DFT results

Crystal  Space group  Functional  Result
orthorhombic Ga2K3O12P3  Pna2_1  r2SCAN shifted to the HSE06 gap  refractive index at 589 nm (along a) 1.54; refractive index at 589 nm (along b) 1.54; refractive index at 589 nm (along c) 1.53
trigonal Cl6MgNaU  P-31c  r2SCAN+U shifted to the HSE06 gap  refractive index at 589 nm (across c) 1.78; refractive index at 589 nm (along c) 1.74
orthorhombic MnC2O4·3H2O  Pcca  r2SCAN+U+rVV10 shifted to the HSE06 gap  refractive index at 589 nm (along a) 1.62; refractive index at 589 nm (along b) 1.51; refractive index at 589 nm (along c) 1.52
monoclinic CaK2Se4U  P2/m  r2SCAN+rVV10 shifted to the HSE06 gap  refractive index at 589 nm (at 39° from c) 2.11; refractive index at 589 nm (at 21° from a) 2.26; refractive index at 589 nm (along b) 2.32
triclinic Ag7AlF12  P-1  r2SCAN shifted to the HSE06 gap  refractive index at 589 nm (at 38° from a) 1.22; refractive index at 589 nm (at 26° from b) 1.13; refractive index at 589 nm (at 17° from c) 1.66
monoclinic MnP3O9 (manganese tris(metaphosphate))  Cc  r2SCAN+U shifted to the HSE06 gap  refractive index at 589 nm (at 29° from a) 1.58; refractive index at 589 nm (along b) 1.61; refractive index at 589 nm (at 30° from c) 1.69
orthorhombic BrCaCl3Rb2  Immm  r2SCAN+rVV10 shifted to the HSE06 gap  refractive index at 589 nm (along a) 1.61; refractive index at 589 nm (along b) 1.62; refractive index at 589 nm (along c) 1.61
rhombohedral Pb2S6SrU  R3  r2SCAN+rVV10 shifted to the HSE06 gap  refractive index at 589 nm (across c) 3.14; refractive index at 589 nm (along c) 3.04
trigonal CaO6OsRa  P312  r2SCAN shifted to the HSE06 gap  refractive index at 589 nm (across c) 2.49; refractive index at 589 nm (along c) 2.48
HgZnCr2O8  P-3m1  r2SCAN shifted to the HSE06 gap  refractive index at 589 nm (across c) 2.39; refractive index at 589 nm (along c) 2.30
monoclinic Br4FeMn  C2/m  r2SCAN+U+rVV10 shifted to the HSE06 gap  refractive index at 589 nm (perpendicular to the ab plane) 1.98; refractive index at 589 nm (along a) 2.03; refractive index at 589 nm (along b) 2.05
tetragonal AgBO4Si  I-4  r2SCAN shifted to the HSE06 gap  refractive index at 589 nm (across c) 1.71; refractive index at 589 nm (along c) 1.70
rhombohedral Bi2LiS6Ta  R3  r2SCAN shifted to the HSE06 gap  refractive index at 589 nm (across c) 4.44; refractive index at 589 nm (along c) 3.86
rhombohedral KLuTe2  R-3m  r2SCAN shifted to the HSE06 gap+SOC  refractive index at 589 nm (across c) 2.84; refractive index at 589 nm (along c) 2.55
orthorhombic Cl3InTl2  Cmcm  r2SCAN+rVV10 shifted to the HSE06 gap  refractive index at 589 nm (along a) 2.38; refractive index at 589 nm (along b) 2.36; refractive index at 589 nm (along c) 2.35
monoclinic C6H8ClNO3  P2_1/c  r2SCAN+rVV10 shifted to the HSE06 gap  refractive index at 589 nm (at 48° from a) 1.67; refractive index at 589 nm (along b) 1.69; refractive index at 589 nm (at 28° from c) 1.85